Computed values

Compound & Symmetry & Case & Functional & Result \\
\hline
W$_{2}$MoSi$_{6}$ & #21 & -1.5% uniaxial strain along [100] & DFT-PBEsol & first-shell Mo bond distance (max.) 2.680 Å; avg. transverse strain ε$_{T}$ 0.297 % \\
W3Mo2 & Fmmm & -3.6% biaxial strain in the (100) plane & DFT-PBEsol & first-shell Mo bond distance (max.) 2.689 Å; lattice strain perpendicular to the (100) planes 3.088 % \\